We ran transition-state theory on rev-vdW-DF2//r²SCAN+rVV10 (no better than guessing on published processes) on the initial uptake of Hf(NO3)4 after the inhibitor aniline (100 Pa; a layer with a one-molecule gap in each cell wherever it stays) on bare W(110) versus amorphous SiO2 with 4.1 OH per nm² (precursor at 10 Pa) (remark: this method missed its lab check on sticking probabilities; first steps on ideal surfaces, not a film's selectivity; one patch of a glass that a learned potential made; the slab has a lower form; this approach missed its lab check on selectivity; uptake on W(110) may be too high) and found that its log10 uptake rate on W(110) minus log10 uptake rate on SiO2 at 150 °C is 4.7, its log10 uptake rate on W(110) minus log10 uptake rate on SiO2 at 250 °C is 5.0 and its log10 uptake rate on W(110) minus log10 uptake rate on SiO2 at 350 °C is 5.2.